Computed values

According to r2SCAN, RbRu2P2 in I4/mmm has a mass per unit volume of 5.41 g/cm³, an E$_{hull}$ (compound itself excluded from the hull) of -90 meV per atom, a cohesive energy (E$_{coh}$) of 4.76 eV/atom and a D(E$_{F}$) of 0.44 per eV per atom.
At the r2SCAN level, Cd$_{7}$In$_{2}$Te$_{10}$ in C2, #5 shows a high-frequency dielectric constant ε$_{∞}$ (r2SCAN) of 7.80.
At the r2SCAN level, ErNb$_{4}$C$_{5}$ in C2/m, #12 shows a shear modulus μ of 189 GPa and a Young's modulus E of 459 GPa.
According to a calculation of effective masses (r2SCAN on HSE06+D3's structure, without spin-orbit coupling), ordered TeI$_{0.5}$Br$_{0.5}$ in C2/m, #12 has an average hole effective mass of 1.20 m_e, an electron DOS mass of 0.72 m_e, a lightest principal electron mass of 0.19 m_e, a largest principal value of the conduction-band effective mass tensor of 5.36 m_e, a CB to CB+1 separation ΔE at the CBM k-point of 0.12 eV and a hole density-of-states effective mass of 1.99 m_e.
At the r2SCAN level, Ru$_{3}$RhGe$_{4}$ in R3, #146 shows a mass per unit volume of 10.04 g/cm³, an E$_{hull}$ (compound itself excluded from the hull) of 43 meV per atom, a cohesive energy (E$_{coh}$) of 5.28 eV/atom and a D(E$_{F}$) of 0.36 per eV per atom.
At the r2SCAN level, Li$_{2}$MgTiO$_{4}$ in I$\bar{4}$, #82 shows a hydrostatic piezoelectric coefficient d$_{h}$ of 0.0 pC/N, a maximum shear-mode piezoelectric charge coefficient of 7.1 pC/N and a highest piezoelectric coupling k² for thickness-shear vibration of 3.4 %.
At the r2SCAN+rVV10 level, SrS$_{4}$O$_{13}$ in P1, #1 shows a magnetization M of 0.00 Bohr magnetons per atom.
At the G₀W₀@r2SCAN level, Na3As in P63/mmc shows a minimum over k of E$_{c}$(k) − E$_{v}$(k) in r2SCAN-based G0W0 of 1.17 eV and a ΔE$_{g}$ (direct minus fundamental, G0W0 from r²SCAN) of 0.00 eV.
According to r2SCAN+rVV10, NaPa$_{3}$O$_{8}$ in Pm$\bar{3}$m, #221 has a mean atomic volume of 12.7 Å^3/atom.
According to r2SCAN+rVV10, ThRh$_{3}$B$_{2}$ in P6/mmm, #191 has a maximum Drude plasma frequency of 7.72 eV and a ratio of the largest to the intermediate principal plasma frequency of 2.4.
According to r2SCAN+rVV10, gold monoiodide in I4$_{1}$/amd, #141 has an effective mass of electrons of 0.23 m_e.
At the PBEsol level, BaPd2P2 in P4/mmm shows a magnetization M of 0.00 Bohr magnetons per atom.
At the r2SCAN, for the best-conducting or the mean polarisation level, LiCaGa in Pnma (remark: above a zero of ε1 at 0.48 eV that is too damped to count) shows a lowest plasmon energy ħω_p (highest-conductivity or averaged polarization) of 11.66 eV.
According to rev-vdW-DF2, SbOF3 in P-1 has a mean atomic volume of 13.9 Å^3/atom.
At the r2SCAN level, Li$_{2}$CuAlAs$_{2}$ in Ibam, #72 shows an ion-clamped dielectric constant of 9.88.
At the HSE06 level, Cs2SrHgSb2 in Pmc21 shows a theoretical E$_{gap}$ of 0.65 eV.
According to r2SCAN, L12 FePd$_{3}$ has a theoretical E$_{gap}$ of 0.00 eV. In experiments on it, the band gap is 0 eV (a metal, no gap).
At the r2SCAN level, PrB2C2 in I4/mcm (remark: 4f levels left out) shows a theoretical E$_{gap}$ of 0.00 eV.
At the r2SCAN level, NaBCl4 in I-4 shows a ΔH$_{f}$ of -1.42 eV/atom.
According to r2SCAN+rVV10, Hg$_{2}$Ta$_{2}$O$_{7}$ pyrochlore has a mass per unit volume of 10.19 g/cm³, an E$_{hull}$ (compound itself excluded from the hull) of -26 meV per atom and a cohesive energy (E$_{coh}$) of 5.67 eV/atom.
At the r2SCAN level, BaIrAs in P2$_{1}$3, #198 shows a mass per unit volume of 8.94 g/cm³, an E$_{hull}$ (compound itself excluded from the hull) of -37 meV per atom, a cohesive energy (E$_{coh}$) of 4.93 eV/atom and a D(E$_{F}$) of 0.26 per eV per atom.
According to r2SCAN, RuPd$_{6}$Pt$_{9}$P$_{2}$ in C2/m, #12 has a theoretical E$_{gap}$ of 0.00 eV.
According to r2SCAN, NdAl3(BO3)4 in R32 has a ΔH$_{f}$ of -3.07 eV/atom.
At the r2SCAN+rVV10 level, NaLaRhH6 in P42/mmc shows a mean atomic volume of 10.6 Å^3/atom.